## β-LiFePO₄, 600 K
r2SCAN+U results
ω at 50% κph accumulation (100 nm grains): 104 cm^-1
ω at 90% κph accumulation (100 nm grains): 278 cm^-1

## AgPS (Pnma)
HSE06 + spin-orbit coupling results
S (undoped, 600 K): -87 μV/K
S (undoped, 900 K): -103 μV/K

## Ca₆Te₅ (calcium telluride) (C2/m)
r2SCAN+rVV10 results
1D u_rms(Ca) at 298 K: 0.120 Å
1D u_rms(Te) at 298 K: 0.105 Å

## Er₂Cu(SO₄)₂(TeO₃)₂ (P-1)
r2SCAN and HSE06 results
ion-clamped dielectric constant: 3.32
ionic dielectric constant ε_ion: 6.01
refr. index: 1.82
birefringence: 0.117
sub-bandgap reflectance: 0.085
electronic polarizability αe: 28.6 Å³ per formula unit

## Ba₂CaP₂ (barium calcium phosphide) (P2₁/c), 600 K
r2SCAN+rVV10 results
lattice thermal conductivity along the a axis: 0.56 W/mK
b-direction phonon thermal conductivity kph: 0.66 W/mK
κL along c: 0.64 W/mK

## alpha-UOF₄, CB electrons
r2SCAN + spin-orbit coupling results
remark: The electrons are so heavy that they may hop rather than move in bands, which the calculation assumes
Seebeck coefficient at 300 K and a carrier concentration of 1e+18 cm⁻³: -801 μV/K
Seebeck coefficient at 300 K and a carrier concentration of 1e+19 cm⁻³: -603 μV/K
Seebeck coefficient at 300 K and a carrier concentration of 1e+20 cm⁻³: -405 μV/K
Seebeck coefficient at 300 K and a carrier concentration of 1e+21 cm⁻³: -207 μV/K

## NaVSi₂O₆ pyroxene
r2SCAN+U results
rms displacement of Si along the a axis at 298 K: 0.059 Å
b-axis RMS displacement of Si at 298 K: 0.063 Å
√⟨u_c²⟩ of Si at 298 K: 0.059 Å
rms displacement of O along the a axis at 298 K: 0.076 Å
b-axis RMS displacement of O at 298 K: 0.081 Å
√⟨u_c²⟩ of O at 298 K: 0.078 Å

## Ba₄CaMn₂MoO₁₂ (R3m), 300 K
r2SCAN+U results
frequency ω at which the normalized cumulative κL reaches 50%: 54 cm^-1
frequency ω at which the normalized cumulative κL reaches 90%: 290 cm^-1